{"formula": "YZr₅O₁₂", "sg": "P1, #1", "xc": "r2SCAN", "theoretical Kane energy parameter of the lowest vertical band-to-band transition [eV]": 0.00}